Formula	Symmetry	Method	Result
Cs2CaTa6Cl18	R-3	r2SCAN shifted to the HSE06 gap	refractive index n (λ → ∞) 2.31; ion-clamped dielectric constant 5.32; real part of the complex refractive index at 589 nm 3.78; birefringence in the long-wavelength limit 0.004; optical birefringence at 589 nm 0.237; direct optical absorption onset E$_{onset}$ at 1 μm⁻¹ 1.99 eV
SrRu$_2$GeP	I4mm	DFT (r2SCAN)	density of states at the Fermi energy 0.42 per eV per atom
Ca2TiPt3Si4	P-4m2	DFT (r2SCAN)	Ti 3d PDOS per atom integrated over occupied states 2.9; titanium 3d band centre (filled states only, Fermi level at zero) -1.62 eV; Pt 5d PDOS per atom integrated over occupied states 9.0; platinum 5d band centre (filled states only, Fermi level at zero) -4.29 eV; Si 3p PDOS per atom integrated over occupied states 3.1; silicon 3p band centre (filled states only, Fermi level at zero) -3.46 eV
Rb$_3$Li(SeO$_3$)$_2$	P-3m1	DFT (r2SCAN)	O NQR frequency ν$_{NQR}$ (highest line) 2.62 MHz
CaY$_2$CuAu$_2$In$_3$	Amm2	DFT (r2SCAN)	plasma frequency ω$_p$ 4.02 eV; v$_F$,rms 5.65 ×10⁵ m/s; figure of merit ρ$_{0λ}$ 18.3 ×10⁻¹⁶ Ω m²; minimum plasma frequency 2.96 eV; ω$_p$,max 5.48 eV; figure of merit ρλ along the optimal transport axis 10.5 ×10⁻¹⁶ Ω m²
La$_5$Mg$_4$Sn	P4/mmm	DFT (r2SCAN)	average Bader charge of La 0.81 e; average Bader charge of Mg -0.62 e; average Bader charge of Sn -1.55 e
Sr$_2$CoN	P4/mmm	r2SCAN+rVV10	logarithmic derivative of the magnetic moment with respect to volume 1.48; bulk modulus under hydrostatic loading 52.8 GPa
Sr4Tc3O10	I4/mmm	DFT (r2SCAN)	hull distance 2 meV per atom; cohesive energy of the solid 5.70 eV atom⁻¹; crystallographic density D$_x$ 6.01 g cm⁻³